{"formula": "monoclinic Ba2Ga2Ge", "sg": "C2/m", "xc": "r2SCAN", "number of electrons in occupied 5p states per Ba atom": 6.0, "mean energy of the filled barium 5p states measured from the Fermi level [eV]": -13.98, "number of electrons in occupied 4s states per Ga atom": 1.4, "mean energy of the filled gallium 4s states measured from the Fermi level [eV]": -6.08, "number of electrons in occupied 4p states per Ga atom": 2.6, "mean energy of the filled gallium 4p states measured from the Fermi level [eV]": -2.08}
{"formula": "AcBeBrF4", "sg": "C2/m", "xc": "r2SCAN", "number of electrons in occupied 6d states per Ac atom": 0.9, "Ac 6d-band center vs. VBM (occupied states) [eV]": -4.36, "number of electrons in occupied 5f states per Ac atom": 0.4, "Ac 5f-band center vs. VBM (occupied states) [eV]": -3.95, "number of electrons in occupied 4p states per Br atom": 5.3, "Br 4p-band center vs. VBM (occupied states) [eV]": -1.27}
{"formula": "monoclinic Hf2RhGa3", "sg": "Cm", "xc": "r2SCAN", "number of electrons in occupied 5d states per Hf atom": 3.0, "mean energy of the filled hafnium 5d states measured from the Fermi level [eV]": -2.43, "number of electrons in occupied 4d states per Rh atom": 8.3, "mean energy of the filled rhodium 4d states measured from the Fermi level [eV]": -2.86, "number of electrons in occupied 4s states per Ga atom": 1.0, "mean energy of the filled gallium 4s states measured from the Fermi level [eV]": -7.29}
{"formula": "hexagonal La2RuRh3", "sg": "P6_3/mmc", "xc": "r2SCAN", "number of electrons in occupied 4d states per Rh atom": 8.2, "mean energy of the filled rhodium 4d states measured from the Fermi level [eV]": -2.43}
{"formula": "HfTiS4", "sg": "P2/m", "xc": "r²SCAN+rVV10", "number of electrons in occupied 5d states per Hf atom": 2.7, "number of electrons in occupied 3d states per Ti atom": 2.6, "number of electrons in occupied 3p states per S atom": 4.6, "S 3p-band center vs. VBM (occupied states) [eV]": -2.71}
{"formula": "trigonal Mg3Cu8Ag", "sg": "P3m1", "xc": "r2SCAN", "number of electrons in occupied 3d states per Cu atom": 9.8, "mean energy of the filled copper 3d states measured from the Fermi level [eV]": -3.09, "number of electrons in occupied 4d states per Ag atom": 9.9, "mean energy of the filled silver 4d states measured from the Fermi level [eV]": -5.13}
{"formula": "tetragonal CaCoPdSi2", "sg": "I-4m2", "xc": "r2SCAN", "number of electrons in occupied 3d states per Co atom": 7.9, "mean energy of the filled cobalt 3d states measured from the Fermi level [eV]": -2.04, "number of electrons in occupied 4d states per Pd atom": 9.3, "mean energy of the filled palladium 4d states measured from the Fermi level [eV]": -4.38, "number of electrons in occupied 3p states per Si atom": 3.2, "mean energy of the filled silicon 3p states measured from the Fermi level [eV]": -3.41}
{"formula": "Ti(HAsO4)2·H2O", "sg": "P21/c", "xc": "r²SCAN+rVV10", "number of electrons in occupied 4p states per As atom": 1.2, "As 4p-band center vs. VBM (occupied states) [eV]": -4.57, "number of electrons in occupied 2p states per O atom": 4.9, "O 2p-band center vs. VBM (occupied states) [eV]": -2.34}
{"formula": "rhombohedral Ag7RhF12", "sg": "R-3", "xc": "r2SCAN", "number of electrons in occupied 4d states per Ag atom": 9.8, "mean energy of the filled silver 4d states measured from the Fermi level [eV]": -1.88, "number of electrons in occupied 4d states per Rh atom": 6.9, "mean energy of the filled rhodium 4d states measured from the Fermi level [eV]": -2.47, "number of electrons in occupied 2p states per F atom": 5.6, "mean energy of the filled fluorine 2p states measured from the Fermi level [eV]": -4.14}
{"formula": "rhombohedral LaZnGeBr", "sg": "R-3m", "xc": "r²SCAN+rVV10", "number of electrons in occupied 4s states per Ge atom": 1.5, "Ge 4s-band center vs. VBM (occupied states) [eV]": -8.09, "number of electrons in occupied 4p states per Ge atom": 3.6, "Ge 4p-band center vs. VBM (occupied states) [eV]": -1.87, "number of electrons in occupied 4p states per Br atom": 5.3, "Br 4p-band center vs. VBM (occupied states) [eV]": -4.23}
{"formula": "tetragonal RhPd2Cu", "sg": "P4/mmm", "xc": "r2SCAN", "number of electrons in occupied 4d states per Rh atom": 8.1, "mean energy of the filled rhodium 4d states measured from the Fermi level [eV]": -2.67, "number of electrons in occupied 4d states per Pd atom": 9.3, "mean energy of the filled palladium 4d states measured from the Fermi level [eV]": -2.96, "number of electrons in occupied 3d states per Cu atom": 9.8, "mean energy of the filled copper 3d states measured from the Fermi level [eV]": -2.26}
{"formula": "rhombohedral LaCo2Ga", "sg": "R-3m", "xc": "r2SCAN", "number of electrons in occupied 4s states per Ga atom": 1.2, "mean energy of the filled gallium 4s states measured from the Fermi level [eV]": -7.22, "number of electrons in occupied 4p states per Ga atom": 2.7, "mean energy of the filled gallium 4p states measured from the Fermi level [eV]": -2.75}
{"formula": "cubic YRu4Sb12", "sg": "Im-3", "xc": "r2SCAN", "number of electrons in occupied 5p states per Sb atom": 3.2, "mean energy of the filled antimony 5p states measured from the Fermi level [eV]": -2.79}
{"formula": "orthorhombic BaSr2PbS4", "sg": "Imma", "xc": "r²SCAN+rVV10", "number of electrons in occupied 5p states per Ba atom": 6.0, "Ba 5p-band center vs. VBM (occupied states) [eV]": -11.62, "number of electrons in occupied 6s states per Pb atom": 2.0, "Pb 6s-band center vs. VBM (occupied states) [eV]": -6.55, "number of electrons in occupied 6p states per Pb atom": 1.6, "number of electrons in occupied 3p states per S atom": 5.3}
{"formula": "trigonal TiCrAlC", "sg": "P-3m1", "xc": "r2SCAN", "number of electrons in occupied 3d states per Ti atom": 2.9, "mean energy of the filled titanium 3d states measured from the Fermi level [eV]": -2.39, "number of electrons in occupied 3d states per Cr atom": 5.1, "mean energy of the filled chromium 3d states measured from the Fermi level [eV]": -2.50, "number of electrons in occupied 3p states per Al atom": 2.3, "mean energy of the filled aluminum 3p states measured from the Fermi level [eV]": -3.17}
{"formula": "tetragonal La2Ag3InAl4", "sg": "P-4m2", "xc": "r2SCAN", "number of electrons in occupied 5d states per La atom": 2.2, "mean energy of the filled lanthanum 5d states measured from the Fermi level [eV]": -1.91, "number of electrons in occupied 4f states per La atom": 0.1, "mean energy of the filled lanthanum 4f states measured from the Fermi level [eV]": -1.54, "number of electrons in occupied 4d states per Ag atom": 9.7, "mean energy of the filled silver 4d states measured from the Fermi level [eV]": -5.52}
{"formula": "monoclinic CsPN2", "sg": "C2/c", "xc": "r2SCAN", "number of electrons in occupied 5p states per Cs atom": 6.0, "Cs 5p-band center vs. VBM (occupied states) [eV]": -8.32, "number of electrons in occupied 3p states per P atom": 1.3, "P 3p-band center vs. VBM (occupied states) [eV]": -5.86, "number of electrons in occupied 2p states per N atom": 4.4, "N 2p-band center vs. VBM (occupied states) [eV]": -3.29}
{"formula": "monoclinic C15H17Cl2NO", "sg": "Cc", "xc": "r²SCAN+rVV10", "number of electrons in occupied 2p states per N atom": 3.5, "N 2p-band center vs. VBM (occupied states) [eV]": -4.16, "number of electrons in occupied 3p states per Cl atom": 5.1, "Cl 3p-band center vs. VBM (occupied states) [eV]": -3.45}
{"formula": "monoclinic YAu3Si2", "sg": "C2/m", "xc": "r2SCAN", "number of electrons in occupied 4d states per Y atom": 2.1, "mean energy of the filled yttrium 4d states measured from the Fermi level [eV]": -3.03, "number of electrons in occupied 5d states per Au atom": 9.6, "mean energy of the filled gold 5d states measured from the Fermi level [eV]": -5.32, "number of electrons in occupied 3p states per Si atom": 3.2, "mean energy of the filled silicon 3p states measured from the Fermi level [eV]": -3.92}
{"formula": "cubic Ru2GaSn", "sg": "Fm-3m", "xc": "r2SCAN", "number of electrons in occupied 4d states per Ru atom": 7.6, "mean energy of the filled ruthenium 4d states measured from the Fermi level [eV]": -2.06, "number of electrons in occupied 4s states per Ga atom": 1.0, "mean energy of the filled gallium 4s states measured from the Fermi level [eV]": -7.38, "number of electrons in occupied 4p states per Ga atom": 2.0, "mean energy of the filled gallium 4p states measured from the Fermi level [eV]": -4.09}
{"formula": "tetragonal Cs2CaMgBi2", "sg": "P-4m2", "xc": "r²SCAN+rVV10", "number of electrons in occupied 5p states per Cs atom": 6.0, "Cs 5p-band center vs. VBM (occupied states) [eV]": -9.32, "number of electrons in occupied 6s states per Bi atom": 1.8, "Bi 6s-band center vs. VBM (occupied states) [eV]": -9.50, "number of electrons in occupied 6p states per Bi atom": 4.8, "Bi 6p-band center vs. VBM (occupied states) [eV]": -0.83}
{"formula": "hexagonal Pb5Ge3O11", "sg": "P-6", "xc": "r2SCAN", "number of electrons in occupied 6s states per Pb atom": 1.8, "Pb 6s-band center vs. VBM (occupied states) [eV]": -5.90, "number of electrons in occupied 6p states per Pb atom": 1.0, "Pb 6p-band center vs. VBM (occupied states) [eV]": -3.29, "number of electrons in occupied 4s states per Ge atom": 0.6, "Ge 4s-band center vs. VBM (occupied states) [eV]": -7.65}
{"formula": "monoclinic C14H17NO2", "sg": "P2_1", "xc": "r²SCAN+rVV10", "number of electrons in occupied 2p states per C atom": 2.8, "C 2p-band center vs. VBM (occupied states) [eV]": -4.51, "number of electrons in occupied 1s states per H atom": 0.7, "H 1s-band center vs. VBM (occupied states) [eV]": -4.87, "number of electrons in occupied 2p states per O atom": 4.5, "O 2p-band center vs. VBM (occupied states) [eV]": -2.99}
{"formula": "orthorhombic Pa2Br8F", "sg": "Immm", "xc": "r²SCAN+rVV10", "number of electrons in occupied 2p states per F atom": 5.3, "mean energy of the filled fluorine 2p states measured from the Fermi level [eV]": -7.29}
{"formula": "trigonal KPtTeO6", "sg": "P312", "xc": "r2SCAN", "number of electrons in occupied 3p states per K atom": 6.0, "mean energy of the filled potassium 3p states measured from the Fermi level [eV]": -11.22, "number of electrons in occupied 5d states per Pt atom": 7.3, "mean energy of the filled platinum 5d states measured from the Fermi level [eV]": -4.38, "number of electrons in occupied 5s states per Te atom": 0.8, "mean energy of the filled tellurium 5s states measured from the Fermi level [eV]": -9.78}
{"formula": "hexagonal Gd3Mg3TlIn2", "sg": "P-62m", "xc": "r2SCAN", "number of electrons in occupied 6p states per Tl atom": 3.3, "mean energy of the filled thallium 6p states measured from the Fermi level [eV]": -2.16, "number of electrons in occupied 5s states per In atom": 1.3, "mean energy of the filled indium 5s states measured from the Fermi level [eV]": -5.80, "number of electrons in occupied 5p states per In atom": 2.9, "mean energy of the filled indium 5p states measured from the Fermi level [eV]": -1.70}
{"formula": "tetragonal SrMgIn3", "sg": "I-4m2", "xc": "r2SCAN", "number of electrons in occupied 5s states per In atom": 1.2, "mean energy of the filled indium 5s states measured from the Fermi level [eV]": -6.08, "number of electrons in occupied 5p states per In atom": 2.7, "mean energy of the filled indium 5p states measured from the Fermi level [eV]": -2.58}
{"formula": "Ca4InSn3", "sg": "Pmm2", "xc": "r2SCAN", "number of electrons in occupied 5s states per In atom": 1.5, "mean energy of the filled indium 5s states measured from the Fermi level [eV]": -5.36, "number of electrons in occupied 5p states per In atom": 2.9, "mean energy of the filled indium 5p states measured from the Fermi level [eV]": -1.73, "number of electrons in occupied 5s states per Sn atom": 1.6, "mean energy of the filled tin 5s states measured from the Fermi level [eV]": -7.41}
{"formula": "La3CuGe2", "sg": "Pnma", "xc": "r2SCAN", "number of electrons in occupied 5d states per La atom": 2.1, "mean energy of the filled lanthanum 5d states measured from the Fermi level [eV]": -1.78, "number of electrons in occupied 4f states per La atom": 0.1, "mean energy of the filled lanthanum 4f states measured from the Fermi level [eV]": -1.37, "number of electrons in occupied 3d states per Cu atom": 9.7, "mean energy of the filled copper 3d states measured from the Fermi level [eV]": -3.35}
{"formula": "tetragonal Sr2MnNi3As4", "sg": "P-4m2", "xc": "r2SCAN", "number of electrons in occupied 3d states per Mn atom": 5.6, "mean energy of the filled manganese 3d states measured from the Fermi level [eV]": -3.30, "number of electrons in occupied 3d states per Ni atom": 8.9, "mean energy of the filled nickel 3d states measured from the Fermi level [eV]": -1.81, "number of electrons in occupied 4s states per As atom": 1.7, "mean energy of the filled arsenic 4s states measured from the Fermi level [eV]": -11.44}
{"formula": "tetragonal FeNi2Ga3", "sg": "P4/mmm", "xc": "r2SCAN", "number of electrons in occupied 4p states per Ga atom": 2.4, "mean energy of the filled gallium 4p states measured from the Fermi level [eV]": -4.70}
{"formula": "triclinic BaAg2SiTe3Se", "sg": "P1", "xc": "r²SCAN+rVV10", "number of electrons in occupied 4d states per Ag atom": 9.9, "Ag 4d-band center vs. VBM (occupied states) [eV]": -4.71, "number of electrons in occupied 5p states per Ba atom": 6.0, "Ba 5p-band center vs. VBM (occupied states) [eV]": -14.26, "number of electrons in occupied 3p states per Si atom": 2.4, "number of electrons in occupied 5s states per Te atom": 1.8}